Simulation summary

Calculations on SrMoF6 [No. 148] with r2SCAN+U shifted to the HSE06 gap yield an index of refraction at 589 nm for light polarized perpendicular to the c-axis of 1.51 and a refractive index at 589 nm for light polarized along c of 1.54. With r2SCAN meta-GGA, we obtain for MoRu2 [No. 12] a plasma energy of 5.55 eV, a r.m.s. Fermi speed of 4.74 ×10⁵ m/s, an electrical resistivity times electron MFP of 8.12 ×10⁻¹⁶ Ω m², a smallest intraband plasma frequency of 4.98 eV, a max. plasma freq. of 6.33 eV and a figure of merit ρλ along the optimal transport axis of 6.41 ×10⁻¹⁶ Ω m². With r2SCAN meta-GGA, we obtain for Y3Ag2In4 [No. 12] a fractional change in magnetic moment per fractional change in volume of -1.64 and a bulk modulus of 67.3 GPa. Calculations on Tl2AgLuCl6 [No. 2] with r2SCAN+rVV10 yield a per-atom electron population of the occupied Tl(6s) states of 2.0, a band center ε_6s − E_VBM of occupied Tl states of -3.46 eV, a per-atom electron population of the occupied Tl(6p) states of 0.7, a per-atom electron population of the occupied Ag(4d) states of 9.9, a band center ε_4d − E_VBM of occupied Ag states of -1.54 eV and a per-atom electron population of the occupied Lu(5d) states of 1.8. Calculations on Li3La2PuSe6 [No. 12] with r2SCAN+rVV10 yield a computed smallest direct gap of 0.96 eV and a computed energy gap including spin-orbit interaction of 0.78 eV. Calculations on Cs2Cd2Te2Se [No. 12] with r2SCAN+rVV10 shifted to the HSE06 gap yield a computed absorption threshold measured from the band-gap energy of 0.08 eV, a threshold energy for direct absorption of 10 per micrometer of 3.12 eV, a direct absorption coefficient at 589 nm of 0.00 per μm and a theoretical maximum power conversion efficiency of a 0.5 μm thick solar cell from direct absorption of 15.2 %. With r2SCAN meta-GGA, we obtain for Ba6Fe8S15 [No. 87] an average atomic basin volume of barium from Bader analysis of 26.4 Å^3, an average atomic basin volume of iron from Bader analysis of 12.2 Å^3 and an average atomic basin volume of sulfur from Bader analysis of 28.1 Å^3. With r2SCAN meta-GGA, we obtain for CeMnAl2 [No. 63] a maximum ρλ over the transport axes of 110 ×10⁻¹⁶ Ω m². Calculations on RbCuVCl6 [No. 5] with r2SCAN+U+rVV10 shifted to the HSE06 gap yield a computed absorption threshold measured from the band-gap energy of 0.10 eV, a threshold energy for direct absorption of 10 per micrometer of 3.68 eV, a direct absorption coefficient at 589 nm of 0.00 per μm and a theoretical maximum power conversion efficiency of a 0.5 μm thick solar cell from direct absorption of 9.1 %. Calculations on Ba2NiReO6 [No. 225] with r2SCAN+U yield a computed bandgap energy of 0.0 eV. With r2SCAN+rVV10, we obtain for CsCaGaS3 [No. 63] an average electron effective mass of 0.44 m_0. With r2SCAN+rVV10, we obtain for palladium(II) bromide [No. 15] a formation energy from the elements of -0.4 eV per atom. In experiments on PdBr2 (P21/c), the formation enthalpy is -104.2 kJ/mol, or -0.36 eV/atom (298 K). Calculations on Fr2HgF5 [P4/mmm] with r2SCAN meta-GGA yield a nearest-neighbour Hg–F distance of 2.09 Å and a nearest-neighbour Fr–F distance of 3.25 Å. With r2SCAN meta-GGA, we obtain for YZr3Zn8 [No. 156] a saturation magnetisation μ_0M_s of 0.26 T and a spin polarisation P(E_F) of 5 %. With r2SCAN meta-GGA, we obtain for Mg2Ag3Ga3 [No. 47] a CIELAB lightness of 89, an a* of -1, a CIELAB yellow-blue coordinate b* of -2 and a chroma in the CIE L*a*b* colour space of 2. Calculations on HfZr2Ir2PdAl3 [No. 38] with r2SCAN meta-GGA yield a C11 of 181 GPa, a C12 of 155 GPa, a C13 of 154 GPa, a C22 of 257 GPa, a C23 of 106 GPa and a C33 of 258 GPa. Calculations on K5LiAs2 [No. 194] with r2SCAN + SOC yield a spin-splitting energy ΔE (VB) of 0.00 meV, a spin-splitting coefficient α_VB of 0.00 eV Å, a CB spin splitting of 0.00 meV and a coefficient α of the linear-in-k spin splitting in the conduction band of 0.00 eV Å. With r2SCAN meta-GGA, we obtain for Mg4Pt7Si6 [No. 229] a volume per atom of 15 Å3/atom. With r2SCAN+U, we obtain for EuNp(PO4)2 [P-1] a site-resolved magnetic moment (Eu) of 6.29 μB and a site-resolved magnetic moment (Np) of 3.20 μB. Calculations on AcGaS3 [No. 12] with r2SCAN+rVV10 yield a nearest-neighbour Ga–S distance of 2.23 Å and a nearest-neighbour Ac–S distance of 3.06 Å. With r2SCAN meta-GGA, we obtain for BaAuIn2 [No. 63] an avg. Bader charge (Ba) of 1.25 e, an avg. Bader charge (Au) of -1.20 e and an avg. Bader charge (In) of -0.02 e. Calculations on Sr3Au2Al7 [No. 166] with r2SCAN meta-GGA yield a per-atom electron population of the occupied Au(5d) states of 9.6, a DOS-weighted average of E − E_F over occupied Au 5d states of -5.42 eV, a per-atom electron population of the occupied Al(3p) states of 2.5 and a DOS-weighted average of E − E_F over occupied Al 3p states of -2.81 eV. With r2SCAN+U shifted to the HSE06 gap, we obtain for Zn2VO4 [No. 12] an index of refraction at 15° to the a-axis for a wavelength of 589 nm of 2.18, a n_b(589 nm) of 2.29 and a refractive index (589 nm, 40° from c) of 2.47. Calculations on aluminum niobate [No. 12] with HSE06 hybrid DFT yield a computed bandgap energy of 4.5 eV.